Computed values

crystal & space group & theory & formation energy [eV per atom] \\
\hline
C4H6O3 & P21/c & r²SCAN+rVV10 & -0.5 \\
Sr2Au4Sn3Bi & P-4m2 & r²SCAN & -0.6 \\
Ta6VOs & I4/mmm & r²SCAN & -0.2 \\
Zr$_4$CuGa & P4/mcc, no. 124 & r²SCAN & -0.3 \\
Fr$_2$KAs & P6$_3$/mmc, no. 194 & r²SCAN+rVV10 & -0.4 \\
Tl$_2$PoCl$_6$ & P2$_1$/c, no. 14 & r²SCAN+rVV10 & -1.1 \\
ZnFe$_3$O(PO$_4$)$_3$ & P2$_1$/m, no. 11 & r²SCAN+U & -2.1 \\
MgPd$_5$Si$_2$ & Immm, no. 71 & r²SCAN & -0.6 \\
Ta$_4$OTe$_9$I$_4$ & C2/c, no. 15 & r²SCAN+rVV10 & -0.6 \\
ordered TlOBr$_{0.5}$Cl$_{0.5}$ & Pmm2, no. 25 & r²SCAN+rVV10 & -0.8 \\
ThCN & C2/m & r²SCAN & -1.1 \\
LiPd2S3 & R-3m & r²SCAN+rVV10 & -0.6 \\
MnCo3Al4 & P4/mmm & r²SCAN & -0.5 \\
Ca$_2$Pd$_2$Pt$_2$As$_3$ & I$\bar{4}$m2, no. 119 & r²SCAN & -0.9 \\
Re$_2$NS$_2$Cl$_{11}$ & C2/c, no. 15 & r²SCAN+rVV10 & -0.6 \\
Ca$_2$Rh$_3$As & R$\bar{3}$m, no. 166 & r²SCAN & -0.7 \\
MgFe2Pt9 & P4/mmm & r²SCAN & -0.4 \\
Li$_3$Pm$_2$ErS$_6$ & C2/m, no. 12 & r²SCAN & -2.1 \\
Ce(OH)$_2$F & P2$_1$/m, no. 11 & r²SCAN+U & -2.7 \\
Ti$_5$Ni$_2$Ge & I4/mcm, no. 140 & r²SCAN & -0.4 \\
ScAu$_2$Zn$_2$Ga & P$\bar{3}$m1, no. 164 & r²SCAN & -0.4 \\
Y$_7$FeI$_{12}$ & R$\bar{3}$, no. 148 & r²SCAN+rVV10 & -1.4 \\
Mg$_4$Pd$_4$Pt$_5$ & I4/m, no. 87 & r²SCAN & -0.6 \\
NiMn(OH)$_2$Cl$_2$ & P3m1, no. 156 & r²SCAN+U+rVV10 & -1.3 \\